Calculated properties

| Formula | Case | Method | Remark | Log10 of the rate constant of the reaction from the adsorbed state in s⁻¹ (250 °C) |
|---|---|---|---|---|
| bare (110) face of tungsten | reaction [C4H11O3Si]* + Mo(CO)6 → [C4H11O3Si]Mo(CO)5* + CO at a full inhibitor layer of butyltrihydroxysilane (bound by Si(nBu)(OH)3 → SiC4H11O3* + ½ H2; 5.4 per nm²), less one molecule per cell,, 1.48 nm² supercell, gas pressure 10 Pa | transition-state theory on optB88-vdW//r²SCAN+rVV10 | not checked against measurements; from a constrained structure, not a true saddle; the reference layer relaxed to a lower form; the top may be a constrained point on the way into the layer; with estimated vibrations | -17.1 |